First-principles data

[r²SCAN] La₃Au intermetallic (space group Pnma): net spin magnetisation including spin-orbit coupling = 0.55 μB per formula unit
[r²SCAN] BaTaRuAs2 (space group I-4m2): dip position in the reflection spectrum = 650 nm, reflectivity at the dip = 35 %
[r²SCAN+rVV10] C₁₆H₁₄Br₂N₂ (space group P2₁/c): effective mass of holes at 3° to the c-axis = 1.4 m₀, hole effective mass along the b axis = 2.7 m₀, hole effective mass m_h* at 3° from the (100) normal = 29 m₀
[r²SCAN+U] lanthanum chromium ruthenium oxide (LaCrRuO₆) (space group P-1): mean net atomic charge of La from Bader analysis = 2.30 e, mean net atomic charge of Cr from Bader analysis = 2.08 e, mean net atomic charge of Ru from Bader analysis = 2.13 e, mean net atomic charge of O from Bader analysis = -1.09 e
[r²SCAN] CeGdS3 (space group Pnma): Bader volume averaged over Ce sites = 19.6 Å^3, Bader volume averaged over Gd sites = 16.6 Å^3, Bader volume averaged over S sites = 26.8 Å^3
[r²SCAN] barium aluminum germanide (Ba₂AlGe) (space group P2₁/m): Bader volume averaged over Ba sites = 33.1 Å^3, Bader volume averaged over Al sites = 32.5 Å^3, Bader volume averaged over Ge sites = 42.7 Å^3
[r²SCAN] Pd5Cu2Ag2 (space group P-1): ħω_p = 4.31 eV, Fermi velocity v_F (rms) = 3.98 ×10⁵ m/s, resistivity–mean free path product (ρλ) = 13.3 ×10⁻¹⁶ Ω m², smallest principal plasma frequency = 3.65 eV, maximum Drude plasma frequency = 4.75 eV, resistivity–mean free path product along the best axis = 11.1 ×10⁻¹⁶ Ω m²
[r²SCAN+rVV10] BaLa5S6 (space group C2/m): principal EFG component V_zz at the Ba site = -0.71 ×10²¹ V/m², Ba quadrupolar asymmetry parameter η_Q = 0.03, magnitude of the Ba quadrupole coupling constant = 4.03 MHz, maximum barium nuclear quadrupole resonance (NQR) frequency = 2.02 MHz
[r²SCAN] MnRhAl₂ intermetallic (space group P4/mmm): ħω_p = 3.92 eV, Fermi velocity v_F (rms) = 4.70 ×10⁵ m/s, resistivity–mean free path product (ρλ) = 15.3 ×10⁻¹⁶ Ω m², smallest principal plasma frequency = 3.12 eV, maximum Drude plasma frequency = 5.15 eV, resistivity–mean free path product along the best axis = 8.68 ×10⁻¹⁶ Ω m²
[r²SCAN] yttrium americium tantalum oxide (YAm₂TaO₆) (space group P2₁/c): effective mass of holes at 3° to the a-axis = 12 m₀, hole effective mass along the b axis = 22 m₀, effective mass of holes at 3° to the ab-plane normal = 25 m₀
[r²SCAN] VMnCAs (space group P-3m1): magnitude of the Mn quadrupole coupling constant = 10.2 MHz, maximum manganese nuclear quadrupole resonance (NQR) frequency = 2.97 MHz, principal EFG component V_zz at the As site = -9.85 ×10²¹ V/m², As quadrupolar asymmetry parameter η_Q = 0.32, magnitude of the As quadrupole coupling constant = 74.1 MHz, maximum arsenic nuclear quadrupole resonance (NQR) frequency = 37.7 MHz
[r²SCAN+rVV10] C24H18N4 (space group P-1): calculated E_g = 2.42 eV
[r²SCAN] calcium iridium gallium germanide (Ca₂Ir₂GaGe₃) (space group Cm): bare intraband plasma frequency ħω_p = 4.23 eV, lowest of the three principal unscreened plasma energies = 3.33 eV, first (lowest) plasmon energy = 16.62 eV, localized surface plasmon resonance quality factor −ε_1/ε_2 at 633 nm = 0.03, total solar absorptance of an opaque surface = 45 %, luminous transmittance T_lum for a 10 nm thin film = 34 %
[r²SCAN] Sr₂Pd₄AgIn₃ intermetallic (space group P-4m2): absorption cross section per unit volume of a small sphere in water from 400 to 700 nm = 34 μm²/μm³, absorption cross section per unit volume of a small sphere in water from 700 to 1350 nm = 4.4 μm²/μm³
[r²SCAN] Tl2ZnPdF6 (space group P4/mmm): Pd spin moment magnitude (with SOC) = 1.25 μB
[r²SCAN+U] chromium rhodium titanium oxide (CrRhTiO₆) (space group P4₂nm): principal EFG component V_zz at the Cr site = -4.68 ×10²¹ V/m², Cr quadrupolar asymmetry parameter η_Q = 0.32, magnitude of the Cr quadrupole coupling constant = 17.0 MHz, maximum chromium nuclear quadrupole resonance (NQR) frequency = 8.62 MHz, principal EFG component V_zz at the Rh site = 9.01 ×10²¹ V/m², Rh quadrupolar asymmetry parameter η_Q = 0.57